stepped Si(001)-(2×1) with rebonded SB steps, H-terminated except at the reaction site, reaction Ge2H6(g) → GeH3* + GeH3* (dissociative adsorption) at two neighbouring rebonded atoms at a step's foot (bare Si and bare Si), 4.73 nm² slab cell by r2SCAN+rVV10 (remark: this method missed its lab check on barriers; other bonds change too; the product isn't quite the equation's) => barrier for the reverse reaction 1.36 eV
Si dangling bond back-bonded to two O atoms and one Si atom near the SiO2/Si0.75Ge0.25(110) interface (Si0.75Ge0.25 strained to Si), 1.4 Å into the amorphous SiO2 from interface 1, total charge 0, reaction: Si-H + HF → Si-F + H2 by r2SCAN+rVV10 (remark: one path at one site in one model; the products have a lower arrangement; not checked against measurements) => reverse energy barrier 2.07 eV, energy of the final state relative to the initial state -0.62 eV
W(110) with 3.5 Cl per nm² on its terrace, etch step *WOCl2 + *Cl → WOCl3(g) (the W is an adatom, and takes Cl from the terrace), 1.13 nm² cell by RPBE//r2SCAN+rVV10 (remark: not checked against measurements; a higher saddle may lie on the way; the product is barely a minimum) => reverse barrier from the adsorbed products 0.01 eV
silicon dangling bond with three carbon back bonds near the interface between SiO2 and the polar surfaces of 4H-SiC, 0.8 Å into the 4H-SiC from interface 1, the Si face, (0001), of 4H-SiC against SiO2, total charge 0, reaction: Si-H → bare Si + H in a nearby bond by HSE06 hybrid DFT (remark: one path at one site in one model; the bonds that change differ from those named; an end point may not be fully relaxed; the path dips below its end; a lower spin state wasn't relaxed; this method missed its lab check) => reverse energy barrier 1.90 eV
a Si dangling bond (backed by three N) near the interface of Si3N4 on the polar faces of GaN, 1.0 Å into the amorphous Si3N4 from interface 2, the N face, (000-1), of GaN against Si3N4, total charge 0, reaction: Si• + H2 → Si-H + H by HSE06 hybrid DFT (remark: one path at one site in one model; the products have a lower arrangement; not checked against measurements) => reverse energy barrier 0.12 eV, energy of the final state relative to the initial state 0.45 eV
amorphous SiO2 with 4.1 F per nm², etch step (*O)2SiF2 + HF(g) + NH3(g) → (*O)SiF3 + *OH + NH3(g) (HF breaking the Si-O back bond, with NH3 as the proton's relay), at the Si that starts bonded to F at 1.56, F at 1.58, O at 1.60 and O at 1.61 Å, whose 1.61 Å bond breaks, 1.45 nm² cell by rev-vdW-DF2//r2SCAN+rVV10 (remark: r2SCAN+rVV10 missed its lab check on barriers; a barrierless path may exist; a higher saddle may lie on the way; one patch of a glass that a learned potential made; one site of one small amorphous model; the saddle covers only a later part of the step; the saddle covers only part of the step; the surface is metastable, as it has a lower form) => reverse barrier from the adsorbed products 0.05 eV
near-interface regular oxygen atom, a-Al2O3 on a-In3GaZn2O8, 3.2 Å into the amorphous Al2O3 from interface 2, total charge +1, reaction: O-H → H on another O, sought towards the channel's middle by HISS (remark: one path at one site in one model; the bonds that change differ from those named; the products have a lower arrangement; not checked against measurements) => reverse energy barrier 1.05 eV, energy of the final state relative to the initial state 0.09 eV
V_O near the a-Al2O3/bixbyite-In2O3(001) interface, 2.5 Å into the bixbyite In2O3 from interface 2, total charge +1, reaction: H in the O vacancy → the vacancy + H on a nearby anion by HISS (remark: one path at one site in one model; the products have a lower arrangement; not checked against measurements) => reverse energy barrier 0.81 eV, energy of the final state relative to the initial state 1.27 eV
oxygen vacancy near the a-SiO2/a-InGaZnO4 interface (model 2), 2.1 Å into the amorphous InGaZnO4 from interface 2, total charge +1, reaction: H in the O vacancy → the vacancy + H on a nearby anion by HSE06 hybrid DFT (remark: one path at one site in one model; an end point may not be fully relaxed; may include a change elsewhere in the stack; the end differs between HSE06 and r2SCAN; not checked against measurements) => reverse energy barrier 1.66 eV
Si DB backed by three Si atoms near the Si(001)/Al2O3 interface, 0.9 Å into the Si from interface 1, the upper (001) face of Si against Al2O3, total charge +1, reaction: Si-H + H on an anion → bare Si + H2 by HISS (remark: one path at one site in one model; the end was held apart, and is no minimum; a doubtful saddle; no saddle lies above both ends; the same calculation in HSE06 missed its lab check) => reverse energy barrier 0.00 eV
normal Si-Si bond in the near-interface region of SiO2 on (001)-oriented Si (model 3), 1.6 Å into the Si from interface 1, total charge 0, reaction: Si-Si + H2 → Si-H + H-Si by r2SCAN+rVV10 (remark: one path at one site in one model; not checked against measurements) => reverse energy barrier 1.58 eV
Si4O5N2 on (001) silicon, Si dangling bond (backed by three Si, a centre of the Pb family) near the interface, 0.9 Å into the Si from interface 1, total charge 0, reaction: Si-H + HF → Si-F + H2 by r2SCAN+rVV10 (remark: one path at one site in one model; not checked against measurements) => reverse energy barrier 1.94 eV
aminated monoclinic HfO2(001), with 3.8 bridging NH2 and 3.8 bridging OH per nm², etch step *Hf + *OH + HCl(g) → *Hf-Cl + H2O(g) (HCl turning OH into H2O), 1.06 nm² cell by HSE06-D3(BJ)//r2SCAN+rVV10 (remark: not checked against measurements; other bonds change too; the surface is metastable, as it has a lower form) => reverse barrier from the adsorbed products 1.28 eV, overall activation barrier including product desorption (maximum energy increase from any state to a subsequent one) 2.07 eV
near-interface regular Ga–O bond, a-HfO2 on a-InGa3Zn2O8, 2.2 Å into the amorphous InGa3Zn2O8 from interface 1, total charge 0, reaction: Ga-O + NH3 → Ga-NH2 + H-O by RPBE (remark: one path at one site in one model; more than one step, with one saddle converged; the products have a lower arrangement; no saddle lies above both ends; not checked against measurements) => reverse energy barrier 0.00 eV
a Ga dangling bond (backed by three N) near the interface of SiO2 on the polar faces of Al0.25Ga0.75N, 0.6 Å into the Al0.25Ga0.75N from interface 1, the metal face, (0001), of Al0.25Ga0.75N against SiO2, total charge 0, reaction: Ga• + H2O → Ga-OH + H by HISS (remark: one path at one site in one model; the released atom ends up bonded, not free; an end point may not be fully relaxed; may include a change elsewhere in the stack; the end is hardly a minimum; more than one step, with one saddle converged; the products have a lower arrangement; no saddle lies above both ends; not checked against measurements) => reverse energy barrier 0.00 eV
Ge(001)-(2×1):Cl surface, apart from the reacting sites, reaction BH3(g) → BH2* + H* (dissociative adsorption) at the two atoms of one dimer (bare Ge and bare Ge), 2.56 nm² slab cell by rev-vdW-DF2//r2SCAN+rVV10 (remark: r2SCAN+rVV10 missed its lab check on barriers; other bonds change too) => barrier for the reverse reaction 0.36 eV
AlN(10-10) passivated with a single NH2 on every outermost Al and a single H on every outermost N, etch step *Al + *NH2 + HF(g) + HF(g) → *Al-F + HF(g) + NH3(g) (HF turning NH2 into NH3, with a second HF as the proton's relay), periodic slab with a lateral area of 0.93 nm² by rev-vdW-DF2//r2SCAN+rVV10 (remark: not checked against measurements; a higher saddle may lie on the way; the saddle covers only a later part of the step; the saddle covers only part of the step) => reverse barrier from the adsorbed products 0.04 eV
an O vacancy near the interface of amorphous Al2O3 on amorphous InGaZn4O7, 2.1 Å into the amorphous Al2O3 from interface 2, total charge +2, reaction: H in the O vacancy + H on a nearby anion → the vacancy + H2 by HSE06 hybrid DFT (remark: one path at one site in one model; the products have a lower arrangement; not checked against measurements) => reverse energy barrier 0.29 eV, energy of the final state relative to the initial state 1.13 eV
GaN(10-10) passivated with a single OH on every outermost Ga and a single H on every outermost N, etch step *Ga + *OH + HCl(g) → *Ga-Cl + H2O(g) (HCl turning OH into H2O), periodic slab with a lateral area of 0.99 nm² by r2SCAN+rVV10 (remark: not checked against measurements; a higher saddle may lie on the way; the saddle covers only a later part of the step; the saddle covers only part of the step) => reverse barrier from the adsorbed products 0.49 eV
bare MgO(100), etch step COF2(g) → COF (on 1 Mg and 1 O) + F (on 2 Mg) (COF2 breaking its C-F bond), 1.41 nm² cell by rev-vdW-DF2//r2SCAN+rVV10 (remark: not checked against measurements; a lower path may exist; the path starts from an adduct; the product is barely a minimum; the saddle covers only a later part of the step; the saddle covers only part of the step; the saddle may be that of another motion) => reverse activation barrier 0.01 eV
O vacancy in the vicinity of the a-SiO2/a-HfO2 interface, 0.3 Å into the amorphous HfO2 from interface 1, total charge +1, reaction: H in the O vacancy → the vacancy + H on a nearby anion by HSE06 hybrid DFT (remark: one path at one site in one model; the products have a lower arrangement; not checked against measurements) => reverse energy barrier 0.08 eV, energy of the final state relative to the initial state 1.99 eV
β-Si3N4(0001) with a NH2 coverage of 6.0 nm⁻² and a NH coverage of 6.0 nm⁻², etch step (*N)2(*NH)Si(NH2) + HI(g) → (*N)2(*NH)SiI + NH3(g) (HI replacing NH2), lateral cell area of 1.50 nm² by ωB97M-V//r2SCAN+rVV10 (remark: r2SCAN+rVV10 missed its lab check on barriers; a higher saddle may lie on the way; the saddle covers only a later part of the step; the saddle covers only part of the step; the saddle may be that of another motion) => reverse barrier from the adsorbed products 1.35 eV
near-interface regular oxygen atom, a-Al2O3 on a-InGa3Zn2O8, 1.2 Å into the amorphous Al2O3 from interface 2, total charge +1, reaction: O-H → H on another O, sought towards the channel's middle by HISS (remark: one path at one site in one model; the products have a lower arrangement; not checked against measurements) => reverse energy barrier 1.34 eV, energy of the final state relative to the initial state -0.41 eV
near-interface N vacancy in Al2O3/Al0.25Ga0.75N(0001), 1.5 Å into the Al0.25Ga0.75N from interface 1, the Ga face, (0001), of Al0.25Ga0.75N against Al2O3, total charge +2, reaction: H in the N vacancy → the vacancy + H on a nearby anion by HISS (remark: one path at one site in one model; the products have a lower arrangement; not checked against measurements) => reverse energy barrier 1.09 eV, energy of the final state relative to the initial state 0.88 eV
Si2N2O on (001) silicon, Si dangling bond (backed by three Si, a centre of the Pb family) near the interface, 0.8 Å into the Si from interface 1, total charge 0, reaction: Si• + H2 → Si-H + H by r2SCAN meta-GGA (remark: one path at one site in one model; the released atom ends up bonded, not free; an end point may not be fully relaxed; more than one step, with one saddle converged; the products have a lower arrangement; the same calculation in HSE06 missed its lab check) => reverse energy barrier 0.71 eV
Cl-terminated Si0.5Ge0.5(100)-(2×1) with one Cl per dimer atom, etch step (*Ge)SiCl3 → *GeCl + SiCl2(g) (SiCl2 leaving; once the site has reacted with 2 Cl2), at the Si that starts bonded to Cl at 2.07, Cl at 2.07, Cl at 2.08, Cl at 2.69 and Ge at 2.55 Å, whose 2.07 Å bond breaks, whose 2.55 Å bond breaks, 1.22 nm² cell by rev-vdW-DF2//r2SCAN+rVV10 (remark: r2SCAN+rVV10 missed its lab check on barriers; includes the strain of a crowded layer; may include the relief of strain in an etched pit; one random arrangement of the alloy; other bonds change too) => reverse barrier from the adsorbed products 0.31 eV
hydroxylated α-Al2O3(0001), with 15.3 bridging OH per nm², reaction O-H* + HfCl4 → O-HfCl3* + HCl (first ligand exchange), 1.37 nm² cell by RPBE//r2SCAN+rVV10 (remark: r2SCAN+rVV10 missed its lab check on barriers; other bonds change too) => reverse barrier from the adsorbed products 1.00 eV
Si dangling bond with two Si and one O back bonds near the Si(001)/HfSiO4 interface, 0.6 Å into the Si from interface 2, the lower (001) face of Si against HfSiO4, total charge 0, reaction: Si-H → bare Si + H in a nearby bond by r2SCAN meta-GGA (remark: one path at one site in one model; the products have a lower arrangement; the same calculation in HSE06 missed its lab check) => reverse energy barrier 0.52 eV, energy of the final state relative to the initial state 2.16 eV
O vacancy in the vicinity of the a-SiO2/a-La2O3 interface, 0.5 Å into the amorphous La2O3 from interface 1, total charge +2, reaction: H in the O vacancy + H on a nearby anion → the vacancy + H2 by HISS (remark: one path at one site in one model; the end is hardly a minimum; more than one step, with one saddle converged; not checked against measurements) => reverse energy barrier 0.02 eV
O vacancy close to the interface of a HfO2/SiO2 gate stack on Si0.75Ge0.25(001) biaxially strained to match Si, 0.7 Å into the amorphous SiO2 from interface 1, the upper (001) face of Si0.75Ge0.25 against SiO2, total charge 0, reaction: Si-Si + H2 → Si-H + H-Si by HSE06 hybrid DFT (remark: one path at one site in one model; not checked against measurements) => reverse energy barrier 2.41 eV